Computed values

formula & case & functional & remark & result \\
\hline
gas-phase reaction CF$_3$OO⁻ → CF$_3$O⁻ + O & parent molecule: trifluoromethylperoxyl radical & ωB97M-V//ωB97X-D3(BJ) & not checked against measurements & fragmentation energy at 0 K 0.61 eV \\
underdense amorphous InGaZnO$_4$ of density 4.75 g/cm³ & O atom (bonded to 3 In; 3.07 Å from the defect) at interstitial H (charge -1; as H on metal; nearest metals Ga at 1.5 Å, In at 3.0 Å, Ga at 3.2 Å, Ga at 3.4 Å and Ga at 3.5 Å) & r²SCAN & not checked against measurements; a learned potential made the glass; usually not the lowest form at this charge; without the cell's charged background, about 0.2 eV higher per unit of positive charge; with the core hole its sign may differ & initial-state O 1s core-level binding energy shift relative to the O average in the defect-free film -0.38 eV; initial-state contribution to the O 1s binding energy shift, referenced to the same atom with no defect present 0.03 eV \\
reactant complex of the gas-phase abstraction TiCpCl3 + H → TiCpCl2 + HCl & doublet & PBE0-D3(BJ)//ωB97X-D3(BJ) & not checked against measurements & H − H(separated reactants) at 298 K 0.1 kJ mol⁻¹ \\
RuO$_2$ adsorbed on O-precovered Ru(0001) with 9.8 O atoms per nm² & 1.02 nm² cell & rev-vdW-DF2 & - & Bader charge on the adsorbate (net) -0.19 e; ΔΦ$_{ads}$ 0.07 eV; highest-frequency harmonic mode of the adsorbate 953 1/cm \\
freestanding MoS$_2$ monolayer with adsorbed MoCl$_5$ & coverage 0.72 per nm², intact & ωB97M-V//r2SCAN+rVV10 & not checked against measurements & adsorbate binding energy E$_b$ (more negative = stronger binding) -0.56 eV \\
gas-phase DEA channel BH$_2$(AsH$_3$) + e⁻ → BH(AsH$_3$)⁻ (rearranged) + H & - & B2GP-PLYP-D3(BJ)//ωB97X-D3(BJ) & not checked against measurements; the neutral has a lower form & 0 K thermochemical threshold energy 0.50 eV \\
unsupported (-111) nanosheet comprising 5 cationic layers of m-Hf$_{0.5}$Zr$_{0.5}$O$_2$ (P21/c) & Hf and Zr in alternate planes, with 2 × (O replaced by NH) on each face per 44 Å² cell & one-shot HSE06 on r2SCAN+rVV10 orbitals and geometries & not checked against measurements; sensitive to the arrangement of H; the k-mesh can miss a band edge & average ionization potential of the two surfaces 6.19 eV; electron affinity referenced to the mean vacuum level of the two surfaces 1.31 eV; computed VBM–CBM gap (counting any surface states) 4.9 eV \\
the reactant complex of the gas-phase abstraction MoH2Cp2 + Cl → MoHCp2 + HCl & doublet & ωB97X-D3(BJ) & - & entropy minus the summed entropies of the isolated reactants, all at 1 bar and 298 K -110.7 J/(mol K); r(Mo–Cl) for the extra bond linking the two reactants 2.97 Å; MBO of the extra Mo–Cl bond between the two reactants 0.54; sum of Hirshfeld charges on the atoms of the first reactant 0.49 e; summed atomic spin populations Σρ_spin of the reactant 1 fragment 0.78 \\
Mg segregated to the Σ3(110) twist grain boundary of bcc Mo & substituting on the most compressed Mo site, one solute atom per 0.84 nm² & r²SCAN & this method missed its lab check & E$_{seg}$ vs. substitutional solute in bulk Mo (E$_{seg}$ < 0: segregation favored) 0.17 eV \\
S-doped puckered SnSe monolayer, S on the Se sublattice, free-standing & - & r2SCAN+rVV10 + SOC & such values missed their lab check & transition level (0/-2) above E$_v$ 1.65 eV; transition level (0/-2) below E$_c$ -0.35 eV; (0/-2) charge transition level relative to the vacuum level -3.00 eV \\
Si dangling bond (backed by two Si and one O) with added H near the interface of HfO2/SiO2 on Si(001) (model 2) & 0.6 Å into the Si from interface 4, the lower (001) face of Si against SiO2 & r²SCAN & one site in one model; this method missed its lab check & r(Si-H) at charge 0 1.486 Å; harmonic Si-H stretch wavenumber, charge state 0 2190 1/cm; anharmonic silicon-hydrogen stretching wavenumber, charge 0 2120 1/cm; Si-D stretch frequency in the harmonic approximation, charge state 0 1576 1/cm; anharmonically corrected Si-D stretch wavenumber for charge state 0 1539 1/cm \\
clean tetragonal SrTiO$_3$(001) with SrO as the outermost layer & etch step SF4(g) → F (on 2 Sr) + F (on 3 Sr and 1 Ti) + SF2 (on 2 O and 2 Sr) (SF4 breaking its S-F bond), 1.21 nm² cell & ωB97M-V//r2SCAN+rVV10 & not checked against measurements; the path starts from an adduct; the saddle covers only a later part of the step; the saddle covers only part of the step & reverse activation energy 2.11 eV \\